Calculated properties

[HSE06] HfO2 in Pca21, substitutional Ti impurity at the Hf site paired with an O vacancy, charge +1, spin 1/2, on the O site with 4 Hf at a mean 2.18 Å, about C1 symmetry, nucleus: Hf with 7 O at 2.09 to 2.24 Å, 3.69 Å from the atom with the most spin (remark: the electron may be partly the host's own): ∫(ρ↑ − ρ↓) dV over the atom's Voronoi cell = 0.003 electrons, d-projected spin magnetization within the atom's PAW sphere = 0.003 electrons